First-principles data

Formula  Symmetry  Case  Method  Remark  Substitution energy [eV]
ordered Ga0.5Al0.5P  #156  C-on-P substitution (next to 3 Al and 1 Ga), 1-in-18 replacement  DFT-PBEsol  -  2.28
ordered Ge0.3Si0.7  #8  Al-on-Si substitution (site 6 of 7), 1-in-21 replacement  DFT-PBE  doubtful  0.58
NaCl-type NaH  -  Al-on-Na substitution, 1-in-16 replacement  SCAN  doubtful: it includes the strain energy of another functional's geometry  2.54
SrAl2Si2  #164  Pb-on-Al substitution, 1-in-12 replacement  DFT-PBE  doubtful: it includes the strain energy of another functional's geometry  1.37